## ordered CdTe0.25Se0.75 [Pmm2], Te vacancy (V_Te)
r2SCAN+rVV10 with HSE06 band edges results
remark: further charges may be stable
E_ZPL (electron capture, initial charge +1): 0.88 eV
relaxation energy E_rel (electron capture, initial charge +1): 0.78 eV
mean phonon energy ħω for electron capture at q = +1: 11 meV
lower bound on the Huang–Rhys factor S for electron capture in charge state +1: 69.3
classical barrier for nonradiative electron capture in the +1 charge state: 0.00 eV

## reidite (ZrSiO4) [I41/a], O interstitial (O_i)
r2SCAN with HSE06 band edges results
E_ZPL (electron capture, initial charge +1): 4.78 eV
relaxation energy E_rel (electron capture, initial charge +1): 1.16 eV
mean phonon energy ħω for electron capture at q = +1: 74 meV
lower bound on the Huang–Rhys factor S for electron capture in charge state +1: 15.7
classical barrier for nonradiative electron capture in the +1 charge state: 2.83 eV
emission peak energy for radiative electron capture in charge state +1: 3.62 eV

## Rb2WO4 [C2/m], Nb atom occupying a W lattice site (Nb_W)
r2SCAN with HSE06 band edges results
remark: further charges may be stable
E_ZPL (electron capture, initial charge 0): 3.61 eV
relaxation energy E_rel (electron capture, initial charge 0): 0.84 eV
mean phonon energy ħω for electron capture at q = 0: 54 meV
lower bound on the Huang–Rhys factor S for electron capture in charge state 0: 15.7
classical barrier for nonradiative electron capture in the 0 charge state: 2.28 eV
emission peak energy for radiative electron capture in charge state 0: 2.77 eV

## orthorhombic LiInSe2, Se-on-In antisite defect (Se_In)
r2SCAN+rVV10 with HSE06 band edges results
ZPL position for hole capture by a center of charge -1: 1.43 eV
E_rel (h⁺ capture at q = -1): 0.44 eV
mean phonon energy ħω for hole capture at q = -1: 18 meV
Huang–Rhys factor S (lower bound, hole capture, q = -1): 23.8
classical activation energy for non-radiative capture of a hole by the defect with charge -1: 0.56 eV
emission peak energy for radiative hole capture in charge state -1: 0.99 eV